Simulation summary

We ran r2SCAN+rVV10 on the reaction As-Se + HF → As-F + H-Se of one molecule with one As-Se bond in As$_{2}$Se$_{3}$ (amorphous) (at one typical 2.4 Å bond of the attacked AsSe3 unit, leaving Se shared by 2 As with a bond angle of 100°, product-state values) (remark: a learned potential made the glass) and found that its As–Se distance for the scissile bond (attacked to departing atom) is 3.79 Å, its d(As–F) between the attacked atom and the F from the molecule is 1.80 Å, its distance between the F of the molecule and the transferred H is 4.29 Å and its Se(leaving)–H(transferred) distance is 1.48 Å.